DFT results

With r2SCAN, we obtain for Na2 S2 Zn1 in Ibam (at 300 K) a 50% thermal conductivity accumulation frequency at 100 nm grain size of 53 cm-1 and a 90% thermal conductivity accumulation frequency at 100 nm grain size of 185 cm-1.
With HSE06 + SOC, we obtain for Ag3 As1 S4 in Pmn2_1 an intrinsic carrier concentration at 900 K of 3.4e+15 per cm³.
Calculations on hole-type charge carriers in Ag2 Ba1 F2 Se2 Sr1 in P4mm with r2SCAN + SOC yield a Seebeck coefficient α for a doping density of 1e+18/cm³ at 300 K of 533 μV/K, a Seebeck coefficient α for a doping density of 1e+19/cm³ at 300 K of 337 μV/K, a Seebeck coefficient α for a doping density of 1e+20/cm³ at 300 K of 156 μV/K and a Seebeck coefficient α for a doping density of 1e+21/cm³ at 300 K of 60 μV/K.
Calculations on Dy4Sb3 in I-43d with r2SCAN yield a dimensionless electron–phonon coupling (EPC) strength λ of 0.57, a partial λ of the lowest three phonon branches relative to λ_tot of 14 %, a critical temperature for superconductivity with the 4f electrons treated as nonmagnetic of 1.4 K, an anisotropic superconducting Tc neglecting 4f magnetic moments of 1.5 K, a critical temperature Tc from McMillan's formula with 4f magnetism ignored of 1.5 K and a critical temperature Tc from the Allen–Dynes formula with the 4f electrons treated as nonmagnetic of 1.5 K.
Calculations on Cu1 La1 Mn1 Se3 in P2_1/m with r2SCAN and HSE06 yield a strongest infrared line wavenumber of 138 cm-1, an integrated molar absorption coefficient of the strongest IR band of 435 km/mol, a total integrated IR intensity of 1620 km/mol and an ωLO,max of 213 cm-1.
With HSE06 + SOC, we obtain for mobile electrons in Ag3 Bi3 S8 Ti1 in R-3m a maximum power factor divided by relaxation time at 300 K with a Seebeck coefficient magnitude of at least 100 μV/K of 15 ×10¹⁰ W/(m K² s).
With r2SCAN + SOC, we obtain for ordered AlSb0.125As0.875 in F-43m an undoped electrical conductivity over relaxation time at 600 K of 1.8e-05 ×10¹⁸ per Ω m s and an undoped electrical conductivity over relaxation time at 900 K of 0.0021 ×10¹⁸ per Ω m s.
With r2SCAN, we obtain for C1 Mg1 N2 in P6_3/mmc a strongest infrared line wavenumber of 2139 cm-1, an integrated molar absorption coefficient of the strongest IR band of 2357 km/mol, a total integrated IR intensity of 3779 km/mol and an ωLO,max of 2284 cm-1.
Calculations on Ba1 O6 P1 V1 in P2_1/c with r2SCAN yield a static k value of 12.
With r2SCAN, we obtain for Gd3 La13 O24 in C2 (at 600 K) a phonon frequency below which 50% of the heat is carried of 45 cm-1 and a phonon frequency below which 90% of the heat is carried of 97 cm-1.
Calculations on mobile electrons in ordered In0.2Ga0.8Sb in R3m with HSE06 + SOC yield a Seebeck coefficient α for a doping density of 1e+18/cm³ at 600 K of -221 μV/K, a Seebeck coefficient α for a doping density of 1e+19/cm³ at 600 K of -164 μV/K and a Seebeck coefficient α for a doping density of 1e+20/cm³ at 600 K of -116 μV/K.
Calculations on NdPdBi in F-43m with r2SCAN+rVV10 and r2SCAN yield an average high-frequency dielectric constant ε∞ of 19.95.
Calculations on electrons in Sr(OH)Cl·4H2O in P-1 with HSE06 + SOC yield a Seebeck coefficient α for a doping density of 1e+18/cm³ at 300 K of -407 μV/K, a Seebeck coefficient α for a doping density of 1e+19/cm³ at 300 K of -216 μV/K and a Seebeck coefficient α for a doping density of 1e+20/cm³ at 300 K of -70 μV/K.
Calculations on mobile electrons in O7 Sr2 Ta2 in Cmc2_1 with r2SCAN + SOC yield a Seebeck coefficient α for a doping density of 1e+18/cm³ at 300 K of -504 μV/K, a Seebeck coefficient α for a doping density of 1e+19/cm³ at 300 K of -308 μV/K, a Seebeck coefficient α for a doping density of 1e+20/cm³ at 300 K of -130 μV/K and a Seebeck coefficient α for a doping density of 1e+21/cm³ at 300 K of -37 μV/K.
With r2SCAN, we obtain for delta-AlO(OH) in Pmn2_1 a single-axis rms displacement u_rms (Al, 298 K) of 0.055 Å, a single-axis rms displacement u_rms (O, 298 K) of 0.060 Å and a single-axis rms displacement u_rms (H, 298 K) of 0.117 Å.
Calculations on Ba4Cu2O7 in P21/c with r2SCAN yield a static k value of 15.
With r2SCAN, we obtain for Al1 As1 Se1 Zn1 in R3m (at 600 K) a 50% thermal conductivity accumulation frequency at 100 nm grain size of 71 cm-1 and a 90% thermal conductivity accumulation frequency at 100 nm grain size of 145 cm-1.
Calculations on ZrAl3-type MgPd3 with r2SCAN yield a percent change in lattice parameter a per 1% change in volume of 0.33 and a Δc/c (%) per 1% ΔV/V of 0.35.
Calculations on Fe1 Ga1 O6 Ru1 in P-31c with r2SCAN+U yield a single-axis rms displacement u_rms (Fe, 298 K) of 0.071 Å, a single-axis rms displacement u_rms (Ga, 298 K) of 0.069 Å, a single-axis rms displacement u_rms (Ru, 298 K) of 0.056 Å and a single-axis rms displacement u_rms (O, 298 K) of 0.072 Å.
Calculations on InSbSe4 in P2/m with r2SCAN + SOC (remark: The undoped crystal's own electrons and holes change the coefficient by 10 μV/K or more up to 10²⁰ per cm³ at 300 K, up to 10²¹ at 600 K and up to 10²¹ at 900 K, and the second set's often at heavier doping and lower temperature too. Those values, of which some even have their sign reversed, hang on the overlap, and on giving electrons and holes the same relaxation time. r2SCAN can close a real gap. HSE06 gives these bands a gap of 0.11 eV) yield a thermopower S (undoped, T = 300 K) of 8 μV/K, a thermopower S (undoped, T = 600 K) of 6 μV/K and a thermopower S (undoped, T = 900 K) of -7 μV/K.
Calculations on Pt4SeS3 in P-4m2 with HSE06 + SOC yield an intrinsic σ/τ along the a axis at 900 K of 0.0017 ×10¹⁸ per Ω m s and an undoped electrical conductivity over relaxation time along the c axis at 900 K of 0.0016 ×10¹⁸ per Ω m s.
Calculations on olivine-type Mg2SnS4 (at 300 K) with r2SCAN yield a phononic part of the thermal conductivity of 2.7 W/m·K, an isotopically pure lattice thermal conductivity of 2.8 W/m·K, a lattice thermal conductivity of a polycrystal with 100 nm grains of 1.9 W/m·K, a lattice heat diffusivity of 1.6 mm²/s, a volumetric specific heat at constant volume of 1.71 MJ/(m³ K) and a heat-capacity-weighted phonon–phonon linewidth in per cent of frequency of 2.2.
With r2SCAN + SOC, we obtain for Au1 Cl1 Te2 in Cmcm (remark: The undoped crystal's own electrons and holes change the coefficient by 10 μV/K or more up to 10²⁰ per cm³ at 300 K, up to 10²⁰ at 600 K and up to 10²⁰ at 900 K, and the second set's often at heavier doping and lower temperature too. Those values, of which some even have their sign reversed, hang on the overlap, and on giving electrons and holes the same relaxation time. r2SCAN can close a real gap. HSE06 gives these bands no gap) an undoped electrical conductivity over relaxation time along the c axis at 300 K of 24 ×10¹⁸ per Ω m s, an undoped electrical conductivity over relaxation time along the c axis at 600 K of 28 ×10¹⁸ per Ω m s and an undoped electrical conductivity over relaxation time along the c axis at 900 K of 34 ×10¹⁸ per Ω m s.
Calculations on ordered In0.25Al0.75Sb in P-43m with r2SCAN + SOC (remark: The undoped crystal's own electrons and holes change the coefficient by 10 μV/K or more up to 10¹⁸ per cm³ at 900 K, and the second set's often at heavier doping and lower temperature too. Those values hang on the gap, and on giving electrons and holes the same relaxation time. r2SCAN usually makes a gap too narrow. HSE06 gives these bands a gap of 1.27 eV) yield a thermopower S (undoped, T = 600 K) of -88 μV/K and a thermopower S (undoped, T = 900 K) of -58 μV/K.
Calculations on Mo4 O3 Zr9 in P6_3/mmc (at 300 K) with r2SCAN (remark: metallic, and in good metals electrons carry most of the heat; the lattice part leaves out scattering by electrons, so may be too high) yield an a-axis lattice thermal conductivity of a single 100 nm grain of 4.9 W/m·K, a lattice thermal conductivity along the b axis within a single 100 nm grain of 4.9 W/m·K and a lattice contribution to the thermal conductivity along c within one grain of size 100 nm of 6.8 W/m·K.
Calculations on Mg1 O7 S2 in P-1 with r2SCAN yield a coefficient of thermal expansion (CTE) in the a direction at 300 K of 8.6 ×10⁻⁶ K⁻¹, an axial thermal expansivity (1/b)(db/dT) at 300 K of -1.0 ×10⁻⁶ K⁻¹ and an axial thermal expansivity αc at 300 K of 16.8 ×10⁻⁶ K⁻¹.
With HSE06 + SOC, we obtain for mobile electrons in Ag2 Ba1 Mg1 O8 V2 in P-3 a Seebeck coefficient α for a doping density of 1e+18/cm³ at 300 K of -512 μV/K, a Seebeck coefficient α for a doping density of 1e+19/cm³ at 300 K of -318 μV/K, a Seebeck coefficient α for a doping density of 1e+20/cm³ at 300 K of -166 μV/K and a Seebeck coefficient α for a doping density of 1e+21/cm³ at 300 K of -109 μV/K.
With r2SCAN, we obtain for Ba3 F10 Zr1 in Cmcm a high-frequency dielectric constant of 2.45, an ionic dielectric constant of 8.38, a refractive index of 1.57, a birefringence of 0.029, a R (below Eg) of 0.049 and an electronic polarisability of 17.3 Å³ per formula unit.
Calculations on In3 Sb1 Se6 in P2_1/m with HSE06 yield a high-frequency dielectric constant of 11.8, a refractive index of 3.44, a birefringence of 0.526, a R (below Eg) of 0.302 and an electronic polarisability of 48.2 Å³ per formula unit.
Calculations on O4 Pu1 Sr1 in C2/m with r2SCAN yield an average phonon frequency of the Sr atoms of 154 cm-1, an average phonon frequency of the Pu atoms of 152 cm-1 and an average phonon frequency of the O atoms of 394 cm-1.
Calculations on Fe1 Mg2 O6 Ru1 in R3 with r2SCAN+U and HSE06 (remark: signs depend on the cell's orientation) yield a piezoelectric constant d11 of -1.1 pC/N, a piezoelectric constant d14 of -0.4 pC/N, a piezoelectric constant d15 of 13.0 pC/N, a piezoelectric constant d22 of 3.0 pC/N, a piezoelectric constant d31 of -0.8 pC/N and a piezoelectric constant d33 of 5.0 pC/N.
Calculations on the Se 3d XPS peak of Ag1 P1 Se1 in Pnma (reference: 2H-NbSe2, in space group 194) with r2SCAN yield a Fermi-referenced EB of 54.20 eV, a ΔBE of 1.10 eV, an initial-state BE shift of 0.79 eV and a final-state relaxation component of ΔBE of 0.31 eV.